crystal & symmetry & system & functional & density of states N(E) averaged over approximately E$_{F}$ ± 0.2 eV [states/eV per atom] \\
\hline
YScPb & I4/mmm, #139 & (100) surface, 4.5 Å thick layer & rev-vdW-DF2 & 1.702 \\